DFT results

Compound, System, Theory, Remark, Result
bare Mo(110) surface, "ordered monolayer of the carboxylic acid C8H8O2 (R-COOH → RCOO* + ½ H2, R = benzyl), grafting density 4.77 molecules/nm², 2 per simulation cell", rev-vdW-DF2, not checked against measurements, bare-surface work function Φ0 4.82 eV
"aqueous conversion of [NbO(H3SiO4)2(OH)(H2O)2] (distorted octahedral, singlet, ligand bound by 2 O, protonated at O ×6) to [NbO(H3SiO4)2(OH)(H2O)] (octahedral, singlet, ligand bound by 2 O and 1 OH, protonated at O ×5 and coordinated O)", "balanced by liquid water; ligand, in any protonation state: silicate", LC-ωPBE-D3(BJ)/SMD//B3LYP-D4 with no outer waters, not checked against measurements, Gibbs energy change under standard-state conditions at 25 °C 15.5 kJ mol⁻¹
amorphous In-Ga-Zn oxide (In:Ga:Zn = 3:1:2), "H atom (neighbours Ga at 1.65 Å (which has 4 O), In at 2.38 Å (3 O); nearest O at 2.71 and 2.73 Å) at an O vacancy holding one H (charge 0; as H on metal; the missing O was bonded to 2 In and 1 Ga; nearest metals Ga at 1.8 Å, In at 2.4 Å, In at 2.5 Å, Ga at 3.1 Å and Zn at 3.2 Å)", LAK on r2SCAN geometries, a learned potential made the glass; it may ionize in a larger cell; this form is never the stable one in HSE06, integrated s spin density within the atom's PAW sphere 0.025 electrons
perovskite LaLuO3, "(111) film at +2% biaxial strain, space group P21/c", LDA, not checked against measurements, ΔE_strain relative to the unstrained structure 32.7 meV per formula unit; mean in-plane stress (positive for tension) 4.0 GPa